{"compound": "Mg2Zn3Al", "space_group": "R-3m", "method": "PBEsol", "electronic density of states near the Fermi level (within about 0.4 eV) [states/eV per atom]": 0.330}
{"compound": "ScTiAg4", "space_group": "P4/mmm", "system": "(101) surface, 12.8 Å film", "method": "PBEsol", "E_vac − EF [eV]": 4.40}
{"compound": "Br₆CsSbSr", "space_group": "P312", "system": "neutral missing bromine atom (V(Br)), 27-atom host supercell", "method": "SOGGA", "theoretical ε(lowest unoccupied) − ε(highest occupied) [eV]": 0.809}
{"compound": "B₂Ga₂InSb₅", "space_group": "Cm", "system": "neutral antimony-on-boron antisite (Sb(B)) (site 2 of 2), 30-atom supercell, referenced to the pure elements", "method": "N12", "remark": "doubtful: it includes the strain energy of another functional's geometry", "ΔEf [eV]": -0.56}